Calculated properties

Cu2AuInS4 [I-42m]; r2SCAN meta-GGA; interband ε_2 at 0.5 eV 39; interband ε_2 at 0.75 eV 20; interband ε_2 at 1 eV 8.1; interband ε_2 at 1.25 eV 3.2; interband ε_2 at 1.5 eV 1.3; interband ε_2 at 2 eV 0.54
AgHg2GaSe4 [I-42m]; r2SCAN+rVV10; interband ε_2 at 0.5 eV 2.6; interband ε_2 at 0.75 eV 2.6; interband ε_2 at 1 eV 2.7; interband ε_2 at 1.25 eV 2.7; interband ε_2 at 1.5 eV 2.9; interband ε_2 at 2 eV 4.8
LaZrRh₂ [P4/mmm]; r2SCAN meta-GGA; interband ε_2 at 3 eV 13; interband ε_2 at 5 eV 11
YPtCu₄ [F4̄3m]; r2SCAN meta-GGA; interband ε_2 at 0.5 eV 85; interband ε_2 at 0.75 eV 73; interband ε_2 at 1 eV 38; interband ε_2 at 1.25 eV 13; interband ε_2 at 1.5 eV 9.0; interband ε_2 at 2 eV 14
LaGaAl₃ [I4mm]; r2SCAN meta-GGA; interband ε_2 at 3 eV 22; interband ε_2 at 5 eV 7.4
BaZr₃N₄ [P6₃/mmc]; r2SCAN meta-GGA; interband ε_2 at 3 eV 2.4; interband ε_2 at 5 eV 6.7
BaAg₄Al [P6̄m2]; r2SCAN meta-GGA; interband ε_2 at 0.5 eV 31; interband ε_2 at 0.75 eV 33; interband ε_2 at 1 eV 31; interband ε_2 at 1.25 eV 30; interband ε_2 at 1.5 eV 21; interband ε_2 at 2 eV 8.3
BaPd₈P₄ [I4/m]; r2SCAN meta-GGA; interband ε_2 at 0.5 eV 68; interband ε_2 at 0.75 eV 40; interband ε_2 at 1 eV 37; interband ε_2 at 1.25 eV 35; interband ε_2 at 1.5 eV 23; interband ε_2 at 2 eV 14
Ba₂RhIr [Amm2]; r2SCAN meta-GGA; interband ε_2 at 0.5 eV 18; interband ε_2 at 0.75 eV 15; interband ε_2 at 1 eV 13; interband ε_2 at 1.25 eV 11; interband ε_2 at 1.5 eV 12; interband ε_2 at 2 eV 18
TcO2F [Imma]; r2SCAN meta-GGA; interband ε_2 at 3 eV 2.4; interband ε_2 at 5 eV 3.5
Pd₃PtSn [Pnma]; r2SCAN meta-GGA; interband ε_2 at 3 eV 11; interband ε_2 at 5 eV 5.9
Ca₂IrIn₃ [P6₃/mmc]; r2SCAN meta-GGA; interband ε_2 at 0.5 eV 38; interband ε_2 at 0.75 eV 26; interband ε_2 at 1 eV 21; interband ε_2 at 1.25 eV 18; interband ε_2 at 1.5 eV 20; interband ε_2 at 2 eV 23
FeCo₂AlC [P4/mmm]; r2SCAN meta-GGA; interband ε_2 at 0.5 eV 32; interband ε_2 at 0.75 eV 29; interband ε_2 at 1 eV 30; interband ε_2 at 1.25 eV 29; interband ε_2 at 1.5 eV 27; interband ε_2 at 2 eV 17
Zr₂ZnGe [P2₁/m]; r2SCAN meta-GGA; interband ε_2 at 0.5 eV 32; interband ε_2 at 0.75 eV 24; interband ε_2 at 1 eV 20; interband ε_2 at 1.25 eV 18; interband ε_2 at 1.5 eV 14; interband ε_2 at 2 eV 14
Ba₅GeBr₅ [C2/m]; r2SCAN+rVV10; interband ε_2 at 0.5 eV 2.6; interband ε_2 at 0.75 eV 1.7; interband ε_2 at 1 eV 1.9; interband ε_2 at 1.25 eV 3.1; interband ε_2 at 1.5 eV 3.7; interband ε_2 at 2 eV 3.1
La₂Pd₃P₄ [P4̄m2]; r2SCAN meta-GGA; interband ε_2 at 3 eV 12; interband ε_2 at 5 eV 7.8